First-principles data

Compound & Space group & System & Method & Remark & Result \\
\hline
C interstitial at the Σ3 (112)[1$\bar{1}$0] symmetric tilt grain boundary in CsCl-type RhAl & - & 1 solute atom per 0.87 nm² & GGA-PBEsol & not checked against measurements & Δ(2γ_int) per solute atom in the Rice-Wang model, solute at its most stable site on either fracture surface (negative = embrittling) -1.16 eV \\
Ga1 In1 O4 Zn1 & P2/m, #10 & F-for-O substitution complexed with a Li-for-Zn substitution, Ga and Zn ordered in rows, charge +1, spin 1/2, on the O site with 3 In and 1 Zn at a mean 2.12 Å, about Cs symmetry, nucleus: In with 6 O at 2.14 to 2.24 Å, 4.58 Å from the atom with the most spin, mean of 2 alike & DD-PBE0 on HSE06 geometries & the isotropic part lacks core polarization & isotropic part of the ¹¹⁵In hyperfine interaction -15.7 MHz; axial component of the ¹¹⁵In hyperfine tensor, (A∥ − a$_{iso}$)/2 0.42 MHz \\
gas-phase dissociation ZnEt(OMe)⁻ → Zn(OMe) + C2H5⁻ & - & - & ωB97M-V//ωB97X-D3(BJ) & not checked against measurements; the ion is at best metastable & energy change on dissociation at 0 K 3.07 eV \\
bare molybdenum(110) & - & MoO2Cl2 adsorbed on a full inhibitor layer of hexamethyldisilazane (bound by SiMe3(NHSiMe3) → SiC3H10N* + SiC3H9*; 1.3 per nm²), in-plane cell area 1.54 nm² & r2SCAN+rVV10 & not checked against measurements; the adsorbed precursor is ionized, so this holds only at about one per cell & energy change on adsorption of the intact molecule (negative if bound) -0.61 eV \\
(111) face of bare copper & - & ordered monolayer of C6H6O (R-OH → RO* + ½ H2, R = phenyl), coverage 3.64 molecules nm⁻², 1 per surface cell & BEEF-vdW on rev-vdW-DF2 geometries & not checked against measurements & monolayer formation energy per molecule from the uncoated substrate and the vapor (negative values favorable) -0.11 eV; work function of the unfunctionalized surface 4.98 eV \\
amorphous Al$_2$O$_3$ with 7.2 OH/nm² & - & reaction O-H* + MoCl5 → O-MoCl4* + HCl at a full inhibitor layer of methanesulfonic acid (bound by MeSO3H + OH* → CH3SO3* + H2O; 3.6 per nm²), less one molecule per cell,, surface cell area 1.11 nm², p = 10 Pa & transition-state theory on r2SCAN+rVV10 & not checked against measurements; one patch of a glass that a learned potential made; the slab has a lower form; with estimated vibrations & Arrhenius activation energy of the surface reaction starting from the adsorbed state at 400 °C 0.91 eV; log10(ν / s⁻¹) of the reaction out of the adsorbed state at 400 °C 13.2; log10 k$_{fwd}$ (k$_{fwd}$ in s⁻¹, adsorbed reactant) at 400 °C 6.4; log10 of the reactive sticking coefficient at 400 °C -2.5 \\
clean (111) surface of platinum & - & C atom (in C9H9O3Ru; bonded to O and Ru, and to Pt of the surface; one of 2 alike) of the adsorbed product of the step Ru(dmbd)(CO)3 → C9H9O3Ru* + H* (Ru(dmbd)(CO)3 dissociates at a C-H bond of one of the diene's methyls; dmbd = 2,3-dimethylbutadiene), surface concentration Γ = 0.94 nm⁻² & r2SCAN+rVV10 & the program warned about the relaxation's electronic state; the product may have lower forms & bonded C–O distance 1.17 Å; bonded C–Ru distance 2.13 Å; adsorbate–surface C–Pt bond length 1.97 Å; height along the surface normal, measured from the adsorbate-free slab's topmost heavy atom 2.1 Å \\
4H-SiC & - & H at an interstitial site, 4H, q = -1 & HSE06 hybrid DFT & - & nearest-neighbor H–Si distance 1.79 Å; radial force constant of the shortest H–Si pair 0.2 eV/Å²; H–Si distance (2nd to 4th nearest Si atoms) 1.81 Å; H–Si stretching force constant for the 2nd to 4th nearest Si atoms -0.2 eV/Å²; d(H–C) for the 6 closest C atoms 2.22 Å; longitudinal force constant Φ$_L$(H–C) for the 6 C atoms nearest to H 3.4 eV/Å² \\
a-HfO$_2$ with 6.7 F/nm² & - & ligand transfer F* + SnCl4 → Cl* + SnFCl3, which hands Cl to a top Hf atom (originally bonded to 5 F and 1 O), 1.19 nm² slab cell & r2SCAN+rVV10 & not checked against measurements; one patch of a glass that a learned potential made; the surface is metastable, as it has a lower form & E$_{ads}$ before reaction (negative = bound) -1.24 eV; reaction energy from the separated reactants to the separated products 0.57 eV; energy change from the separated reactants to the products as adsorbed, desorption not included -0.69 eV; desorption energy of the gaseous reaction product 1.25 eV \\
Cd1 Te1 & F$\bar{4}$3m, #216 & nitrogen on a tellurium site at a coherent twin boundary (CTB) on (111), rotational twin, charge state -1 & r2SCAN meta-GGA & - & nitrogen Bader net charge at the nearest site to the fault plane -1.33 e; nearest-neighbor distance of N on the site nearest the fault plane 2.19 Å; QTAIM charge of N at a site remote from the fault -1.32 e; d$_{NN}$(N) far from the fault 2.189 Å \\
gas-phase reaction ScCp2(NHtBu) → ScCp2 + NHtBu & - & - & a collision-limit estimate on CCSD(T)//PBE0-D3(BJ) & not checked against measurements & log10 of an upper bound on the high-pressure rate constant in s⁻¹ at 200 °C -19.8; log10 of an upper bound on the high-pressure rate constant in s⁻¹ at 300 °C -12.8; log10 of an upper bound on the high-pressure rate constant in s⁻¹ at 400 °C -7.8 \\
amorphous In-Zn-O with In:Zn = 1:5 & - & O vacancy (charge +1; the missing O was bonded to 4 Zn; nearest metals Zn at 1.9 Å, Zn at 1.9 Å, Zn at 2.0 Å, Zn at 2.1 Å and Zn at 3.5 Å) & HSE06 on r2SCAN geometries & not checked against measurements; a learned potential made the glass; it may ionize in a larger cell; this form is never the stable one in HSE06 & square root of the second central moment of the full EPR spectrum due to In, Ga and H hyperfine interactions 7.3 mT; RMS field spread σ$_B$ of the whole In, Ga and H EPR hyperfine pattern about its center of gravity (largest single-nucleus contribution excluded) 5.7 mT; unpaired-spin participation ratio relative to the cell size (about 150 atoms) 0.088 \\